DFT results

formula, symmetry, case, theory, result, experiment
ordered In0.25Ga0.75N, "P3m1, trigonal", -, DFT (PBE), a 3.305 angstrom; lattice parameter c 21.67 angstrom; ρ_calc 6.158 g/cc; average nearest-neighbor distance 1.985 angstrom, -
Rb2TaNbO6, Fm-3m, at 2.5 GPa, DFT-LDA, "a 7.966 angstrom; ρ_calc 7.105 g/cc; average nearest-neighbor distance 2.156 angstrom; ⟨d_NN⟩ (Rb site, 12-fold coordination) 2.816 angstrom", -
Ni6PtCo3Fe2, "Pm, monoclinic", (010)-plane biaxial strain: +2%, DFT (PBEsol), a 5.088 angstrom; lattice constant b 3.424 angstrom; lattice parameter c 8.043 angstrom; ρ_calc 10.41 g/cc; average nearest-neighbor distance 2.462 angstrom; min. Co–1NN distance 2.447 angstrom, -
ordered W0.5Mo0.5O3, "P21, monoclinic", +1.5% [010] uniaxial strain, DFT (PBEsol), a 3.891 angstrom; lattice constant b 7.703 angstrom; lattice parameter c 7.390 angstrom; ρ_calc 5.634 g/cc; average nearest-neighbor distance 1.785 angstrom, -
Lu2Y2La2O9, "P3m1, trigonal", +2.4% [0001] uniaxial strain, r2SCAN meta-GGA, a 3.704 angstrom; lattice parameter c 18.14 angstrom; ρ_calc 7.317 g/cc; average nearest-neighbor distance 2.303 angstrom; min. La–1NN distance 2.268 angstrom; first-shell La bond distance (max.) 2.718 angstrom, -
In2Sc2YN5, "R-3m, rhombohedral", +2% [1-100] uniaxial strain, DFT (PBEsol), a 3.342 angstrom; lattice parameter c 39.19 angstrom; ρ_calc 6.368 g/cc; average nearest-neighbor distance 2.294 angstrom; min. Y–1NN distance 2.345 angstrom; first-shell Y bond distance (max.) 2.368 angstrom, -
InBPAs, P3m1, -, DFT (PBE), a 3.663 angstrom; lattice parameter c 6.650 angstrom; ρ_calc 4.976 g/cc; average nearest-neighbor distance 2.229 angstrom, -
β-silicon nitride, -, at 5 GPa, r2SCAN meta-GGA, a 7.555 angstrom; lattice parameter c 2.888 angstrom; ρ_calc 3.264 g/cc; average nearest-neighbor distance 1.721 angstrom; min. Si–1NN distance 1.719 angstrom; first-shell Si bond distance (max.) 1.725 angstrom, "Si3N4 (β, P63/m) at ambient pressure: a = 7.608, c = 2.91 Å; Si3N4 (β, hexagonal, P63/m) at ambient pressure: density = 3.19 g/cm³ (theoretical density)"